Simulation summary

We ran r²SCAN on K2Cr2NpS6 in C2/m and found that its Cr magnetic moment is 2.80 μ_B and its Np magnetic moment is 3.04 μ_B. We ran r²SCAN on Mn2FeSnN in P4/mmm and found that its Fe magnetic moment is 2.44 μ_B and its N magnetic moment is 0.03 μ_B. We ran r²SCAN on Zr2CoRu5B2 in P4/mbm and found that its Zr magnetic moment is -0.05 μ_B and its Co magnetic moment is 2.25 μ_B. When UIrPt4 in F-43m is calculated with r²SCAN, the U magnetic moment is 1.67 μ_B, the Ir magnetic moment is -1.00 μ_B and the Pt magnetic moment is -0.17 μ_B. When CuRu3O12 in R3c is calculated with r²SCAN, the Cu magnetic moment is -0.18 μ_B and the Ru magnetic moment is 0.15 μ_B. When NiIr in Pnma is calculated with r²SCAN, the Ni magnetic moment is 0.38 μ_B and the Ir magnetic moment is 0.19 μ_B. We ran r²SCAN+U on Li2Mn3RhO8 in C2/m and found that its Rh magnetic moment is 0.03 μ_B. When La3YSb2 in Immm is calculated with r²SCAN+rVV10, the Y magnetic moment is 0.40 μ_B. When AmTa2O7 in C2/m is calculated with r²SCAN, the Am magnetic moment is 4.85 μ_B. We ran r²SCAN on Hf2MnCoIr2Al2 in P-4m2 and found that its Hf magnetic moment is -0.04 μ_B, its Mn magnetic moment is 3.64 μ_B and its Co magnetic moment is -1.62 μ_B. We ran r²SCAN+U+rVV10 on PbVBr4 in C2/m and found that its V magnetic moment is 2.61 μ_B. We ran r²SCAN+rVV10 on Rb2LaUTe4 in P2/m and found that its U magnetic moment is 2.83 μ_B. When Sc5NbCo6 in Immm is calculated with r²SCAN, the Nb magnetic moment is -0.37 μ_B. When Mg6RuTe2 in P-62m is calculated with r²SCAN, the Ru magnetic moment is 0.33 μ_B. When MgPdIr2O6 in Cmmm is calculated with r²SCAN, the Ir magnetic moment is 0.41 μ_B. We ran r²SCAN on Ni6RhZn in P4/mmm and found that its Rh magnetic moment is 0.88 μ_B and its Zn magnetic moment is -0.04 μ_B. We ran r²SCAN on MnRh2As in Immm and found that its Mn magnetic moment is 3.88 μ_B and its Rh magnetic moment is 0.21 μ_B. When Mn3FeCr8O16 in Cm is calculated with r²SCAN+U, the Fe magnetic moment is -3.33 μ_B. When TlCuAlF6 in C2 is calculated with r²SCAN+U, the Cu magnetic moment is 0.81 μ_B. We ran r²SCAN on Ba4AlSi3 in Pmm2 and found that its Al magnetic moment is 0.07 μ_B. When Hf2TiFe2Pd2As4 in Pm is calculated with r²SCAN, the Ti magnetic moment is -0.25 μ_B. When Ag5CuF6 in P-1 is calculated with r²SCAN, the Cu magnetic moment is 0.74 μ_B. We ran r²SCAN+U on TlYPuCl6 in P-31c and found that its Y magnetic moment is 0.03 μ_B and its Pu magnetic moment is 5.45 μ_B. We ran r²SCAN on EuAg2 in Imma and found that its Eu magnetic moment is 6.87 μ_B. When BaCrCoP2 in I-4m2 is calculated with r²SCAN, the Cr magnetic moment is 2.39 μ_B, the Co magnetic moment is -1.34 μ_B and the P magnetic moment is -0.11 μ_B. We ran r²SCAN on Ce3Ni6Si2 in Im-3m and found that its Ce magnetic moment is 0.48 μ_B and its Ni magnetic moment is 0.17 μ_B. When K3CeNp2O9 in Cm is calculated with r²SCAN, the Ce magnetic moment is 0.04 μ_B. When Na4Cu(P3O9)2·4H2O in P-1 is calculated with r²SCAN+U, the Cu magnetic moment is 0.79 μ_B. We ran r²SCAN on CrCu3Au12 in P4/mmm and found that its Cr magnetic moment is 3.87 μ_B. We ran r²SCAN on V6MnGa in Amm2 and found that its Mn magnetic moment is -1.92 μ_B. We ran r²SCAN+U on Y2CrRuO7 in Imma and found that its Cr magnetic moment is 2.32 μ_B and its Ru magnetic moment is -1.52 μ_B. We ran r²SCAN+rVV10 on NpH2F4 in P2/m and found that its Np magnetic moment is 2.60 μ_B.